Computed values

HSE06 gives RbBa2TlI6 [R3] a calculated smallest valence-to-conduction band gap at the same k-point of 4.801 eV.
LDA (VWN) predicts that the tantalum niobium sulfide TaNb$_{5}$S$_{6}$ [P$\bar{3}$1m] (+2% biaxial strain in the (0001) plane) has a density of states within about 0.4 eV of the Fermi energy of 0.637 states/eV per atom.
r²SCAN+D4 predicts that ordered Cd$_{0.75}$Zn$_{0.25}$Te [R3m] has a direction-averaged hole mass m$_{h}$ (harmonic mean) of 0.221 m_0.
GGA-PBEsol gives LaMgGa2Al [I-4m2] a density of states within about 0.2 eV of the Fermi energy of 0.488 states/eV per atom, an arithmetic mean of the Voigt and Reuss shear moduli of 43.83 GPa, a Hill-averaged Young's modulus of 108.6 GPa, an elastic modulus C$_{11}$ of 121.1 GPa, an elastic modulus C$_{12}$ of 43.86 GPa and an elastic modulus C$_{13}$ of 45.30 GPa.
HISS gives the Ir-Cu-Al compound Ir$_{2}$CuAl [Fm$\bar{3}$m] a lowest optical phonon frequency at Γ (imaginary shown as negative) of 146.6 cm^-1.
GGA-PBEsol predicts that the La-Ir-Pt compound LaIr$_{3}$Pt$_{2}$ [P6/mmm] has a heat of formation of -0.5 eV per atom.
GGA-PBEsol predicts that Mg2RhAl3 [P63/mmc] (remark: without LO-TO splitting) has a highest optical phonon frequency at Γ of 479 cm^-1.
PET-MAD-S 1.6 (machine-learned potential) gives the K-Na-Ba-Sn compound KNaBaSn [F$\bar{4}$3m] (remark: without LO-TO splitting) a highest optical phonon frequency at Γ of 139 cm^-1.
r²SCAN gives dibarium silicate (Ba$_{2}$SiO$_{4}$) [Fddd] (on the lattice of Sr2SiO4) an average nearest-neighbor distance of 1.861 Å and an average nearest-neighbor distance at the 6-coordinate Ba site of 2.553 Å.
PET-MAD-S 1.6 (machine-learned potential) gives ScAgSiSe$_{4}$ [I$\bar{4}$] an elastic modulus C$_{44}$ of 14.40 GPa, a ν$_{H}$ of 0.331, an aggregate compressional wave velocity V$_{P}$ of 3.204 km/s, a polycrystalline transverse sound velocity of 1.610 km/s and a Debye temperature (elastic) of 181.2 K.
GGA-PBEsol gives BaHBrCl [Pm] (-1% biaxial strain in the (001) plane) a lowest optical phonon frequency at Γ (imaginary shown as negative) of 45.45 cm^-1, an average electronic part of the relative permittivity of 3.346 and an orientationally averaged refractive index in the long-wavelength limit of 1.829.
GGA-PBEsol predicts that the barium lanthanum silver sulfide BaLaAgS$_{3}$ [Cmcm] has a calculated smallest valence-to-conduction band gap at the same k-point of 2.023 eV.
LDA predicts that the lithium gold hydride LiAuH$_{2}$ [R$\bar{3}$m] (remark: without LO-TO splitting) has a highest optical phonon frequency at Γ of 2013 cm^-1.
PET-OMAD-S (machine-learned potential) predicts that the Ti-W compound Ti$_{2}$W [I4/mmm] has an arithmetic mean of the Voigt and Reuss shear moduli of 22.34 GPa, a Hill-averaged Young's modulus of 63.48 GPa, an elastic modulus C$_{11}$ of 186.2 GPa, an elastic modulus C$_{12}$ of 123.1 GPa, an elastic modulus C$_{13}$ of 116.5 GPa and an elastic modulus C$_{33}$ of 139.4 GPa.
PBEsol+DMFT gives the tungsten zirconium titanium nitride WZrTi$_{2}$N$_{4}$ [Pmm2] a largest paramagnetic-state d-shell local moment at long times of 0.234 Bohr magnetons, a max. instantaneous d moment of 1.474 Bohr magnetons and a ratio of the quasiparticle effective mass to the band mass of 1.206.
MACE-MPA-0 (machine-learned potential) gives the zirconium niobium aluminum carbide ZrNbAlC [P6$_{3}$mc] an arithmetic mean of the Voigt and Reuss shear moduli of 82.63 GPa, a Hill-averaged Young's modulus of 207.7 GPa, an elastic modulus C$_{11}$ of 242.9 GPa, an elastic modulus C$_{12}$ of 88.69 GPa, an elastic modulus C$_{13}$ of 91.72 GPa and an elastic modulus C$_{33}$ of 252.4 GPa.
HSE06 predicts that HfV2N [P4/nmm] has a lowest optical phonon frequency at Γ (imaginary shown as negative) of -131.5 cm^-1.
r²SCAN gives CaBaTi2O6 [Amm2] (remark: doubtful: two programs disagree under PBEsol) an average linear thermal expansion coefficient at 300 K of 6.812 10⁻⁶/K and a Grüneisen parameter at 300 K of 0.501.
ωB97X gives Zn$_{3}$Mg$_{2}$Se$_{3}$TeS [Cm] a calculated smallest valence-to-conduction band gap at the same k-point of 6.823 eV.
r²SCAN gives RbAgSnCl6 [P312] (on the lattice of CsAgSnCl6) (remark: without LO-TO splitting) a highest optical phonon frequency at Γ of 290 cm^-1.
HSE06 gives ordered InAs$_{0.5}$Sb$_{0.5}$ [I$\bar{4}$2d] a mean atomic volume of 32 A^3/atom.
HSE06+BSE gives aluminum orthotantalate (AlTaO$_{4}$) [P2/c] an E$_{b}$ (lowest direct exciton) of 0.769 eV, a photon energy of the first optically allowed exciton resonance of 4.882 eV and a n(589 nm) with excitonic effects of 2.190.
GGA-PBEsol predicts that Al$_{3}$GaPAs$_{3}$ [Amm2] (+3% biaxial strain in the (001) plane) has an E(ε) − E(0) of 13.16 meV per atom and a ⟨σ$_{∥}$⟩ (tension positive) of 3.093 GPa.
GGA-PBEsol gives ordered CrSn$_{1.5}$Ge$_{0.5}$ [Amm2] (remark: doubtful: it relaxed to a cell whose proportions differ from the given one's by over 8%) a heat of formation of 0.3 eV per atom.
v2-sregTM gives the W-Pt compound W$_{4}$Pt [R$\bar{3}$m] (on the lattice of V4Pt) a density of states within about 0.2 eV of the Fermi energy of 0.770 states/eV per atom.
r²SCAN predicts that Hf$_{3}$C$_{2}$N [I4/mmm] has a density of states within about 0.2 eV of the Fermi energy of 0.178 states/eV per atom, an arithmetic mean of the Voigt and Reuss shear moduli of 209.2 GPa, a Hill-averaged Young's modulus of 497.6 GPa, an elastic modulus C$_{11}$ of 537.4 GPa, an elastic modulus C$_{12}$ of 145.4 GPa and an elastic modulus C$_{13}$ of 117.8 GPa.
PET-OMat-S (machine-learned potential) gives the nickel tantalum oxide NiTaO$_{4}$ [I$\bar{4}$m2] (remark: doubtful: it relaxed to a cell whose proportions differ from the given one's by over 8%) an elastic modulus C$_{44}$ of 40.85 GPa, a highest Γ-point phonon frequency of the simulation cell of 893.2 cm^-1, a ν$_{H}$ of 0.324, an aggregate compressional wave velocity V$_{P}$ of 5.665 km/s, a polycrystalline transverse sound velocity of 2.894 km/s and a Debye temperature (elastic) of 417.5 K.
GGA-PBEsol predicts that SrAgGaN [P4/nmm] has a heat of formation of -0.5 eV per atom.
r²SCAN-L predicts that the Pd-Au-Zn compound Pd$_{2}$Au$_{2}$Zn [I4/mmm] has a density of states within about 0.2 eV of the Fermi energy of 0.264 states/eV per atom.
r²SCAN+SOC gives the Nb-Ru compound NbRu$_{3}$ [I4/mmm] a mean atomic volume of 15 A^3/atom.
PET-OMat-S (machine-learned potential) gives MnP-type PdSi [Pnma] (-1.2% uniaxial strain along [001]) (remark: without LO-TO splitting) a highest optical phonon frequency at Γ of 364 cm^-1.
HSE06 gives the Rb-Li-Bi compound Rb$_{2}$LiBi [Cmcm] (+2% biaxial strain in the (001) plane) a calculated smallest valence-to-conduction band gap at the same k-point of 0.906 eV, an E(ε) − E(0) of 2.282 meV per atom and a ⟨σ$_{∥}$⟩ (tension positive) of 0.424 GPa.